Calculated properties

Ni(CH2CHCH2)2 on Ni/Si-terminated NiSi(111) in the presence of preadsorbed CH3 (5.2 × 10¹⁴ cm⁻²), A = 1.16 nm²
functional: rev-vdW-DF2
total net Bader charge summed over the adsorbate atoms: 0.00 e
adsorbate-induced work function change: -0.09 eV
wavenumber of the stiffest harmonic adsorbate mode: 3108 1/cm

Al diffusion along the coincidence interface of Cu(111) with Mo(110), matched at 10:8 surface cells, rotated by 5.3°, Mo strained by 0.3% and -1.7%
functional: DFT-PBEsol
remark: the same calculation in r2SCAN missed its lab check; an idealized interface
ΔE_sub of Al relative to the most stable Al state there: 0.00 eV
energy of the Al_Cu–V_Cu pair relative to the most stable Al state there: 0.98 eV

the reaction cyclo[C(CH2CH3)(O)CHCCHCH]* + O* → cyclo[C(CH2CH3)(O)CHCCCH]* + OH* on Ir(100)
functional: RPBE//rev-vdW-DF2
remark: not checked against measurements
reaction energy with each species adsorbed separately: -0.13 eV

reaction Rh(Me-amd)(CO)2* → Rh(Me-amd)(CO)* + CO* on Rh(111) precovered with 1.9 Me-amd per nm², 1.57 nm² cell, Me-amd: N,N'-dimethylacetamidinate
functional: harmonic transition-state theory on optB88-vdW//rev-vdW-DF2
remark: the same calculation in rev-vdW-DF2 missed its lab check on clean surfaces' barriers; may be too fast, as any rise to the separated fragments isn't counted
200 °C forward rate constant, log10(k/s⁻¹): 10.7
300 °C forward rate constant, log10(k/s⁻¹): 11.3
400 °C forward rate constant, log10(k/s⁻¹): 11.7
log10(reaction probability per collision from the gas) at 300 °C, site blocking by the layer ignored: 0.0

GaN, iron–lithium defect pair (Fe_Ga–Li_i), charge +1, spin 5/2, about Cs symmetry, nucleus: Fe with 4 N at 1.96 to 1.99 Å, part of the defect and with the most spin
functional: DD-PBE0 on HSE06 geometries
spin density integrated over the atom's Voronoi cell: 4.073 electrons

amorphous indium-gallium oxide (2:1 In:Ga), In atom (bonded to 6 O; to 5 O without the defect; 3.63 Å from the defect) at an O vacancy (charge +2; the missing O was bonded to 4 In; nearest metals In at 2.2 Å, In at 2.3 Å, In at 2.3 Å, In at 2.5 Å and In at 3.6 Å)
functional: DFT-r2SCAN
remark: not checked against measurements; a learned potential made the glass; without the cell's charged background, about 0.2 eV higher per unit of positive charge; with the core hole its sign may differ
initial-state In 1s binding energy relative to the average for indium in the defect-free film: 0.16 eV
defect-induced initial-state shift in the In 1s binding energy of the same atom: 0.25 eV

hexagonal La2O3, germanium–germanium defect pair (GeLa–GeLa), minimum-energy configuration at every charge state
functional: DFT-HSE06
remark: not checked against measurements
lowest principal value of the force dipole tensor at defect charge q = 0 (positive when it dilates the crystal): -15.2 eV
middle principal value of the elastic dipole tensor Pij at q = 0 (positive = expands the crystal): -10.0 eV
highest principal component of the elastic dipole tensor, P_max (charge state 0, positive for expansion of the host): 3.5 eV

vitreous TiO2, one N2 molecule, at one cell's bottleneck, in a ring of 7 Ti and 7 O atoms, centred 1.51 Å from the nearest atom of the undisturbed glass, closest contact N to Ti 2.21 Å
functional: r2SCAN on r2SCAN+rVV10 geometries
remark: not checked against measurements; a learned potential made the glass; bonds of the glass change; a lower path may be missing
permeation barrier (highest point on the lowest-barrier path through the glass, relative to the free gas): 4.04 eV
migration barrier from the lowest-energy site to the highest saddle point on the most favorable path through the glass: 2.61 eV

NbC (space group Fm-3m), F trapped at a vacancy of C, F next to 6 Nb and 12 C, including the vacancy's formation, F taken from F2 gas, removed C referred to the pure element
functional: PBEsol on rescaled r2SCAN geometries
remark: not checked against measurements; the defect's cell may have distorted, which slightly raises its energy
energy of solution ΔE_sol (ZPE not included): -2.13 eV
solution energy with zero-point vibrational energy (ZPVE) evaluated at the r2SCAN level: -2.13 eV

tetragonal ordered Mg0.5Zn0.5Se (space group P-4m2), interstitial iron (Fe_i), ordered alloy
functional: r2SCAN+rVV10 with HSE06 band edges
remark: a lower state may be missing; less sure for a partly filled d or f shell; the host's gap may be too narrow
charge-state transition level (+2/+1) referenced to the VBM: 1.15 eV
charge-state transition level (+2/+1) under the CBM: 1.79 eV
charge-state transition level (+1/0) referenced to the VBM: 2.63 eV
charge-state transition level (+1/0) under the CBM: 0.31 eV

hydroxylated monoclinic HfO2 (001) facet with 7.6 μ-OH groups per nm², O atom (bonded to N, and to Hf of the surface) of intact adsorbed N2O, at a coverage of 0.95/nm²
functional: r2SCAN+rVV10
bond distance R(O–N): 1.19 angstrom
O–Hf bond length to the surface: 2.59 angstrom
z coordinate relative to the highest non-hydrogen atom of the slab without adsorbate: 1.1 angstrom

SiO2/GaN (polar faces), Ga atom (bonded to 3 N at 1.87 to 1.89 Å; 2.3 Å from the defect's centre; 1.1 Å into the GaN from the interface at the Ga face (0001) of GaN) at an O vacancy (charge +2; 0.7 Å into the amorphous SiO2 from the interface at the Ga face (0001) of GaN) in a stack
functional: DFT-HSE06
remark: one small model of the interface
Ga IAO charge (ground state): 0.94 e